We ran MACE-MPA-0 (machine-learned potential) on the neutral C(i) defect in AlRu6Ti5 (Immm, orthorhombic) (relative to the pure elements, supercell of 24 atoms) and found that its defect formation energy is 1.75 eV.
We ran HSE12s+SOC on the (110) surface of Zr2NbIn (P4/mmm) (7.5 Å film) and found that its electronic density of states near the Fermi level (within about 0.2 eV) is 1.021 states/eV per atom.